DFT results

| compound | space group | system | method | remark | result | experiment |
|---|---|---|---|---|---|---|
| NbSiAs | - | thin film exposing the (100) face, about 10 Å thick | PBEsol | - | N(E) within ~0.2 eV of E_F 0.415 states/eV per atom | - |
| Na2H6SeSO10 | P1, no. 1 | - | PBEsol | - | formation energy -1.3 eV per atom | - |
| PZT 50/50 (Pb2ZrTiO6) | Pmm2, no. 25 | Bi(Pb) defect, 1 in 6 | r2SCAN+rVV10 | - | net spin magnetic moment per cell 0.917 μ_B; largest on-site spin moment 0.284 μ_B | - |
| BaLiAgGeSe4 | I-4, no. 82 | - | r2SCAN+D3(BJ)-ATM | - | bulk elastic modulus 40 GPa | - |
| SrCu2Sb2 | P4/nmm | (100) surface, 9.2 Å film | PBE | - | N(E) within ~0.2 eV of E_F 0.407 states/eV per atom | - |
| B2CTe | R3m, no. 160 | - | LDA | doubtful: it includes the strain energy of another functional's geometry | formation energy 0.8 eV per atom | - |
| ilmenite-type magnesium metagermanate | - | - | LDA | doubtful: it includes the strain energy of another functional's geometry | formation energy -2.5 eV per atom | MgGeO3 (phase not stated): formation enthalpy = -1208.3 kJ/mol (298 K) |
| TiPt2TeSSe4 | - | two-dimensional (2D) nanosheet | HSE06 | doubtful: it includes the strain energy of another functional's geometry | mixing energy relative to isostructural TiPt2S2Se4 and TiPt2Te2Se4 sheets 50.24 meV per atom | - |
| chalcopyrite copper indium sulfide(110) surface | I-42d, no. 122 | 3.9 Å film | PBE | - | IP 5.4 eV | CuInS2 (I-42d): ionisation energy = 5.05 eV |
| Te3Se5 | Pm-3m, no. 221 | - | PBEsol | - | volume 25 Å^3/atom | - |
| AuSbTe2 | R3m | Ag substituting for Au, 1 in 7 | PBE+D3(BJ) | - | cell length a 4.165 Å; unit-cell edge length c 21.25 Å; mean distance between the dopant and its 6 nearest neighbours 2.865 Å; lattice volume change on a per-atom basis 0.302 % | - |
| HfNbN2 | P-3m1 | - | PET-OMat-S (machine-learned potential) | - | elastic stiffness coefficient c44 131.1 GPa; Poisson's ratio (Hill) 0.275; speed of sound (longitudinal, polycrystalline) 6.669 km/s; v_t (polycrystal) 3.718 km/s; Debye temperature from elastic constants 549.6 K | - |